Q: What does r2SCAN meta-GGA give for an In atom (neighbours O at 2.02, 2.03, 2.08 and 2.12 Å; nearest metal Zn at 3.18 Å; 5.23 Å from the defect) at an O vacancy (charge +1; the missing O was bonded to 2 In and 1 Ga; nearest metals Ga at 1.8 Å, In at 2.0 Å, In at 2.5 Å, Ga at 3.5 Å and In at 3.5 Å) in amorphous InGaZnO₄ generated with a cooling rate of 270 K/ps (remark: not checked against measurements; a learned potential made the glass; this method's Ga and In couplings were 30 to 70% too small in two measured radicals; the isotropic part lacks core polarization; this form is never the stable one in HSE06)?
A: The A_iso(¹¹⁵In) is 82.6 MHz, the weakest principal hyperfine coupling to the indium-115 nucleus is 79.4 MHz, the intermediate-magnitude principal value of the ¹¹⁵In hyperfine tensor is 79.6 MHz and the A_max(¹¹⁵In) (hyperfine principal value of largest magnitude) is 88.9 MHz.

Q: What does LAK on r²SCAN geometries give for an In atom (neighbours O at 2.05, 2.13, 2.15, 2.15 and 2.20 Å; nearest metal Zn at 2.93 Å; 3.23 Å from the defect) at an O vacancy holding two H (charge +1; as two H on metals; the missing O was bonded to 1 In and 3 Zn; nearest metals Zn at 1.7 Å, In at 1.9 Å, Zn at 2.2 Å, Zn at 2.7 Å and In at 3.2 Å) in amorphous oxide of In and Zn in the atomic ratio 1:2 (remark: a learned potential made the glass; the isotropic part lacks core polarization; this form is never the stable one in HSE06)?
A: The A_iso(¹¹⁵In) is -27.2 MHz, the weakest principal hyperfine coupling to the indium-115 nucleus is -25.5 MHz, the intermediate-magnitude principal value of the ¹¹⁵In hyperfine tensor is -27.6 MHz and the A_max(¹¹⁵In) (hyperfine principal value of largest magnitude) is -28.5 MHz.

Q: What does HSE06 on r²SCAN geometries give for an In atom (neighbours O at 2.03, 2.06, 2.08 and 2.14 Å; nearest metal Ga at 3.00 Å; 2.37 Å from the defect) at an O vacancy (charge +1; the missing O was bonded to 1 In and 2 Ga; nearest metals Ga at 1.5 Å, Ga at 1.9 Å, In at 2.4 Å, Ga at 3.5 Å and Ga at 3.5 Å) in amorphous In-Ga oxide (In:Ga = 1:2) (remark: not checked against measurements; a learned potential made the glass; this method's Ga and In couplings were 30 to 70% too small in two measured radicals; the isotropic part lacks core polarization; this form is never the stable one in HSE06)?
A: The A_iso(¹¹⁵In) is 125 MHz, the weakest principal hyperfine coupling to the indium-115 nucleus is 114 MHz, the intermediate-magnitude principal value of the ¹¹⁵In hyperfine tensor is 115 MHz and the A_max(¹¹⁵In) (hyperfine principal value of largest magnitude) is 144 MHz.